Calculated properties

BiCeO6Sr2 [No. 14] / HSE06 / theoretical band gap Eg 0.00 eV
BaMgNa2O8P2 [No. 147] / r²SCAN / second-order elastic constant C15 -2.2 GPa
Ag5MgS4 [No. 71] / r²SCAN / intensity reflection coefficient at 450 nm 25 % / intensity reflection coefficient at 550 nm 20 % / intensity reflection coefficient at 633 nm 18 % / intensity reflection coefficient at 650 nm 17 %
Mg2Sn3Y [No. 65] / r²SCAN / plasma energy 6.15 eV / rms electron group velocity at EF 9.56 ×10⁵ m/s / resistivity–mean free path product (ρλ) 13.1 ×10⁻¹⁶ Ω m² / plasma frequency along the direction where it is lowest 5.16 eV / ωp,max 6.65 eV / ρ0λ along the best axis 11.8 ×10⁻¹⁶ Ω m²
ZrPdSn [Pnma] / r²SCAN / mean Zr Bader volume 15.9 Å3 / mean Pd Bader volume 20.3 Å3 / mean Sn Bader volume 23.2 Å3
Na2Po5 [No. 12] / r2SCAN+rVV10 / optical dielectric constant (real part, 633 nm) 0.02 / Im(ε) at 633 nm 14
Ge2NbO8Y [No. 119] / r²SCAN / Ge–O nearest-neighbor distance 1.74 Å / Nb–O nearest-neighbor distance 2.09 Å / Y–O nearest-neighbor distance 2.22 Å
Be2F6Sr [No. 15] / HSE06 / theoretical band gap Eg 9.65 eV
Ba2F11Mn2Y [No. 145] / r2SCAN+U / ΔE_hull 62 meV/atom / density 4.73 g cm⁻³
Al3Cu2Hf3 [No. 63] / r²SCAN / intensity reflection coefficient at 450 nm 38 % / intensity reflection coefficient at 550 nm 50 % / intensity reflection coefficient at 633 nm 54 % / intensity reflection coefficient at 650 nm 54 %
BiP2Se6Tl [No. 14] / r2SCAN+rVV10 / EFG tensor eigenvalue Vzz for Tl -4.45 ×10²¹ V/m² / Tl-site field-gradient asymmetry parameter 0.66 / EFG tensor eigenvalue Vzz for Bi -5.61 ×10²¹ V/m² / Bi-site field-gradient asymmetry parameter 0.57 / size of the Bi NMR quadrupolar coupling CQ 57.3 MHz / maximum bismuth nuclear quadrupole resonance (NQR) frequency 9.29 MHz
ordered Rb2ZnSn0.5Ge0.5 [No. 38] / r2SCAN shifted to the HSE06 gap / refractive index extrapolated to infinite wavelength 3.00 / high-frequency relative permittivity 9.03 / index of refraction n for 589 nm light 4.23 / long-wavelength refractive-index anisotropy 0.593 / birefringence at 589 nm 1.477 / optical absorption edge at 1 μm⁻¹ (direct transitions only) 1.09 eV
SbSn3Te2 [No. 107] / r2SCAN+rVV10 / centroid of the occupied Sb 5p PDOS (EF = 0) -2.77 eV / 5s orbital population per Te atom (occupied states) 1.8 / centroid of the occupied Te 5s PDOS (EF = 0) -11.58 eV / 5p orbital population per Te atom (occupied states) 4.3 / centroid of the occupied Te 5p PDOS (EF = 0) -3.14 eV
La3YN4 [P2/c] / r²SCAN / theoretical minimum direct band gap 0.39 eV
AgO4W [No. 13] / r²SCAN / electron effective mass mn* (density of states) 2.9 m₀ / effective density of states at the conduction band edge at room temperature 1.2e+20 per cm³ / energy offset of the next same-spin conduction band 0.00 eV / mh* 2.2 m₀ / m*_DOS,h 5.8 m₀ / valence band effective density of states Nv at room temperature 3.5e+20 per cm³
HfLaSb [No. 139] / r2SCAN+rVV10 / heat of formation -0.84 eV per atom